ωB97M-V/SMD//B3LYP-D4 with no outer waters run on aqueous conversion of [MnF2(H2O)4] (octahedral, sextet) to [MnF2(H2O)3] (trigonal bipyramidal, sextet), water in the balanced reaction taken as liquid (remark: not checked against measurements) finished: standard Gibbs energy change at 25 °C = -1.0 kJ/mol
ωB97M-V/SMD//B3LYP-D4 with no outer waters run on the aqueous conversion of [Zn(C2H3N4)(H2O)5]⁺ (octahedral, singlet, ligand bound by 1 ring N) to [Zn(C2H4N4)(OH)(H2O)3]⁺ (trigonal bipyramidal, singlet, ligand bound by 1 ring N, protonated at ring N), balanced by liquid water; ligand, in any protonation state: 3-amino-1,2,4-triazole (remark: not checked against measurements) finished: standard Gibbs energy change at 25 °C = -8.3 kJ/mol
r2SCAN-D4/SMD//B3LYP-D4 with no outer waters run on aqueous conversion of [Fe(C2O4)(H2O)4] (octahedral, quintet, ligand bound by 2 carboxyl O) to [Fe(C2O4)(H2O)3] (trigonal bipyramidal, quintet, ligand bound by 2 carboxyl O), balanced by liquid water; ligand, in any protonation state: oxalate (remark: not checked against measurements) finished: standard Gibbs energy change at 25 °C = 13.3 kJ/mol
ωB97M-V/SMD//B3LYP-D4 with 12 explicit outer waters and a learned potential's vibrations run on aqueous conversion of [MoO3(C2H3O2)(OH)]²⁻ (trigonal bipyramidal, singlet, ligand bound by 1 carboxyl O) to [MoO3(C2H3O2)(OH)(H2O)]²⁻ (octahedral, singlet, ligand bound by 1 carboxyl O), balanced by liquid water; ligand, in any protonation state: acetate (remark: not checked against measurements; unsure by about 10 kJ/mol; a species often fell apart among outer waters) finished: standard Gibbs energy change at 25 °C = 9.0 kJ/mol
r2SCAN-D4/SMD//B3LYP-D4 with no outer waters run on reaction [MoO₂F₂(H₂O)₂] (distorted octahedral, S = 0) → [MoO₂F₂(H₂O)] (trigonal bipyramidal, S = 0) in water, water in the balanced reaction taken as liquid (remark: not checked against measurements) finished: standard Gibbs energy change at 25 °C = 17.0 kJ/mol
ωB97M-V/SMD//B3LYP-D4 with no outer waters run on aqueous conversion of [Fe(NH3)3(OH)(H2O)]⁺ (trigonal bipyramidal, quintet) to [Fe(NH3)3(OH)]⁺ (tetrahedral, quintet), water in the balanced reaction taken as liquid (remark: not checked against measurements) finished: standard Gibbs energy change at 25 °C = 2.6 kJ/mol
ωB97M-V/SMD//B3LYP-D4 with 12 explicit outer waters and a learned potential's vibrations run on the aqueous conversion of [Cu(C2O4)2]³⁻ (T-shaped, singlet, ligand bound by 3 carboxyl O) to [Cu(C2O4)2]³⁻ (seesaw, singlet, ligand bound by 4 carboxyl O), ligand, in any protonation state: oxalate (remark: not checked against measurements; unsure by about 10 kJ/mol) finished: standard Gibbs energy change at 25 °C = 22.0 kJ/mol
LC-ωPBE-D3(BJ)/SMD//B3LYP-D4 with no outer waters run on the aqueous conversion of [MoO2(C4H4O6)(OH)(H2O)]⁻ (distorted octahedral, singlet, ligand bound by 1 alcohol O and 1 carboxyl O, protonated at alcohol O and carboxyl O) to [MoO2(C4H4O6)(OH)]⁻ (octahedral, singlet, ligand bound by 1 alcohol O and 2 carboxyl O, protonated at alcohol O and carboxyl O), balanced by liquid water; ligand, in any protonation state: L-tartrate (remark: not checked against measurements) finished: standard Gibbs energy change at 25 °C = -6.5 kJ/mol